Calculated properties

## MnTe2 (space group P-3m1)
HSE06 results
theoretical bandgap energy: 0.00 eV